Simulation summary

[rev-vdW-DF2] α-cristobalite SiO₂(101) slab bearing 4.9 single silanols (≡Si-OH) per square nanometer of surface, band of the torsion of OH bonded to Si (mixed with the bend of OH bonded to Hf; one mode per cell) at the reacting site after the step O-Hf(C5H5)2Cl* + H2O → O-Hf(C5H5)2(OH)* + HCl (earlier: HfCp2Cl2 binds at O-H and loses Cl as HCl), 1.6 nm² supercell (remark: such values missed their lab check in r2SCAN+rVV10; the product may have lower forms): harmonic wavenumber = 730 cm^-1